First-principles data

Formula, Case, Method, Remark, Result
cubic Y2O3, "Ni(Y), charge -2, spin 1/2, on the Y site with 6 O at a mean 2.28 Å, about C1 symmetry, nucleus: Y with 6 O at 2.21 to 2.35 Å, 3.21 Å from the atom with the most spin", r2SCAN on HSE06 geometries, -, local spin population from Voronoi analysis -0.015 electrons
Ia-3 In2O3 with 4.8×10²⁰ Lu atoms/cm³ occupying 1.56% of the In positions, "periodic array of neutral dopants, site beside 6 O, at the undoped r2SCAN lattice, site symmetry 2, no spin-orbit coupling", LAK on r2SCAN geometries, "not checked against measurements; another form is close in energy, and other methods may prefer it", host-band free-carrier count per dopant 0.00
amorphous phase of In-Ga-Zn-O with 2:1:3 cation stoichiometry, "Zn atom (bonded to 4 O at 1.95 to 2.21 Å), defect-free, quenched sample 6", r2SCAN with semicore states, such values missed their lab check; a learned potential made the glass, QCC C_Q for Zn-67 30.9 MHz
additional thallium atom in the amorphous Al2O3 matrix, Fermi level at mid-gap, HSE06 on r2SCAN geometries, not checked against measurements; a learned potential made the glass, preferred charge state 1 e